First-principles data

| Compound | Space group | Method | Remark | Result |
|---|---|---|---|---|
| NaLaGeI₆ | P312, #149 | r2SCAN with spin-orbit coupling | - | spin splitting at the conduction edge in r2SCAN 26 meV; share of the valence edge's spins on one axis in r2SCAN 49 %; spin splitting at the valence edge in r2SCAN 52 meV; Rashba coefficient of the valence edge in r2SCAN 0.30 eV Å; valley splitting of the valence edge in r2SCAN 0.000 meV |
| LiCaYN2 | P3m1 | r2SCAN+rVV10 | - | hydrostatic piezoelectric coefficient 7.7 pC/N; least principal strain coefficient in a field along the polar axis -10.7 pC/N; largest piezoelectric shear coefficient 38.2 pC/N; largest coupling of a shear thickness vibration 21.4 % |
| KAlTiO4 | Pnn2 | PBEsol | - | calculated least direct gap 4.73 eV |
| HBr phase III | Cmc21 | LDA | - | depth of absorption at 30.4 nm by TDDFT 142.2 nm; depth of absorption at 58.4 nm by TDDFT 15.5 nm; reflectance at 30.4 nm by TDDFT 0.23 %; reflectance at 58.4 nm by TDDFT 5.0 %; depth of absorption at 30.4 nm over that at 58.4 nm 9.1 |
| SrPmAlO₄ | I4mm, #107 | PBEsol, Reuss's bound at 300 K | - | Reuss bulk modulus at 300 K by PBEsol 155 GPa |
| Ba₇HfSn₆O₂₁ | R3̄, #148 | r2SCAN | - | electronic permittivity by r2SCAN 4.27 |
| Ti₂O₃F₂ | Cm, #8 | vdW-DF3-opt2 | - | volume 13.1 Å³/atom |
| Zn₃Te₂I₂ | P4̄m2, #115 | r2SCAN+rVV10 | - | formation energy -0.59 eV/atom |
| K₂Se₃ (potassium triselenide) | Cmc2₁, #36 | PBEsol | - | formation energy -0.80 eV/atom |
| LiDyTi₂O₆ | Pmc2₁, #26 | r2SCAN | 4f moments left out | net magnetic moment 0.00 μB/atom |
| PtB₂S₄ | I4/m, #87 | HSE06 | - | calculated band gap 3.18 eV |
| KBeB₃N₄ | P1, #1 | r2SCAN | - | density 1.86 g/cm³; energy above competing phases -4 meV/atom; cohesive energy 5.95 eV/atom |